Q: What does PBEsol give for the neutral Ca vacancy in rorisite (CaFCl) (referenced to the elemental phases, 24 atoms per supercell, biaxial ε_∥ = +1.2% in (001))?
A: The formation energy is 10.57 eV.

Q: What does r²SCAN give for the neutral O vacancy in LaGaOSe2 (No. 29) (pure-element reservoirs, 40-atom supercell)?
A: The formation energy is 5.89 eV.

Q: What does LDA give for the neutral Ga vacancy (site 3 of 6) in indium gallium antimonide (InGa6Sb7) (No. 1) (pure-element reservoirs, 28-atom supercell) (remark: doubtful: it includes the strain energy of another functional's geometry)?
A: The formation energy is 2.30 eV.

Q: What does PBEsol give for a neutral Co antisite on the P site (next to 9 Co) in niobium cobalt phosphide (Nb2Co12P7) (No. 174) (pure-element reservoirs, 42-atom supercell)?
A: The formation energy is 3.09 eV.

Q: What does HSE06 give for a neutral Ga antisite on the P site (site 3 of 3) in Ga6NP3As2 (No. 6) (pure-element reservoirs, 24-atom supercell) (remark: doubtful)?
A: The formation energy is 2.57 eV.

Q: What does AM05 give for a neutral Ti self-interstitial in barium titanium niobium oxide (Ba2TiNbO6) (No. 123) (pure-element reservoirs, 30-atom supercell) (remark: doubtful: it includes the strain energy of another functional's geometry)?
A: The formation energy is 4.39 eV.

Task: estimate the PBEsol result for the neutral Se vacancy (site 3 of 3) in La4CSe3 (No. 13) (pure-element reservoirs, 32-atom supercell).
Answer: formation energy 4.51 eV

Q: What does r²SCAN give for a neutral Ti vacancy (site 2 of 2) in WTi2IrO8 (Cmm2) (24-atom cell, from the pure elements) (remark: doubtful)?
A: The formation energy is 8.45 eV.

Q: What does HSE06 give for the neutral O vacancy (site 2 of 2) in magnesium yttrium bismuth oxide (Mg2YBiO6) (No. 146) (pure-element reservoirs, 40-atom supercell) (remark: doubtful: it includes the strain energy of another functional's geometry)?
A: The formation energy is 3.06 eV.

Q: What does PBEsol give for a neutral Ge vacancy in TaCuGe (Pnma) (24-atom cell, from the pure elements)?
A: The formation energy is 2.21 eV.

Q: What does PBEsol give for neutral N in an interstitial position in Sr2Mg2SiGe (No. 99) (pure-element reservoirs, 24-atom supercell)?
A: The formation energy is -0.48 eV.

Q: What does HSE06 give for a neutral O vacancy (site 2 of 2) in Pb2CoTeO6 (C2/m) (30-atom cell, from the pure elements)?
A: The formation energy is 2.10 eV.

Task: estimate the BLYP result for the neutral C vacancy (next to 4 Nb and 2 Ti) in Ti3Nb3C2N4 (No. 6) (pure-element reservoirs, 24-atom supercell) (remark: doubtful: it includes the strain energy of another functional's geometry).
Answer: formation energy 0.28 eV

Q: What does r2SCAN+rVV10 give for a neutral H interstitial in YC (C2/m) (24-atom cell, C-rich)?
A: The formation energy is -1.23 eV.

Task: estimate the r2SCAN+rVV10 result for a neutral N vacancy in PNO (I212121) (48-atom cell, from the pure elements).
Answer: formation energy 3.31 eV

Q: What does PBEsol give for the neutral Pd vacancy (next to 8 Pd and 4 Y) in CaYPd6 intermetallic (No. 123) (pure-element reservoirs, 32-atom supercell)?
A: The formation energy is 1.47 eV.